crystal, symmetry, functional, net spin moment [Bohr magnetons per atom]
ZnCo2O5, C2/m, GGA-PBEsol, 0.00
CuIrY2, "P21/m, #11", r²SCAN, 0.00
Hf2BN, "Cmcm, #63", r²SCAN, 0.00
CoBaN, "Pnma, #62", r²SCAN, 0.00
Mn2Ga3, P4/m, r²SCAN, 0.00
Pt2MnSe6, "P-31m, #162", r²SCAN, 0.00
Mn3Zn2O8, "P63mc, #186", r2SCAN+U, 0.69
NbAsTe, "Immm, #71", r2SCAN+rVV10, 0.00